{"formula": "V_O–2F complex near the interface of SiO₂ on the polar GaN faces", "case": "amorphous SiO₂ on GaN(0001̄) (N face), interface no. 2, 1.4 Å from the interface into the SiO₂", "xc": "HSE", "remark": "one site in one model; includes a wider rearrangement of the stack; not checked against measurements", "binding energy (positive if bound) relative to 2 free F atoms (Fermi level at the VBM of GaN) [eV]": 4.48, "binding energy (positive if bound) relative to 2 free F atoms (Fermi level at mid-gap of GaN) [eV]": 7.69}